DFT results

At the ωB97M-V//ωB97X-D3(BJ) level, the gas-phase dissociation SnF2(OH)⁻ → SnF2 + OH⁻ (remark: not checked against measurements) shows a dissociation energy at 0 K of 3.61 eV.

At the ωB97M-V//ωB97X-D3(BJ) level, the V(NH2)3⁺ + NH2 dissociation channel of isolated V(NH2)4⁺ (remark: not checked against measurements; unsure, as CCSD(T) disagrees) shows a dissociation energy at 0 K of 3.15 eV.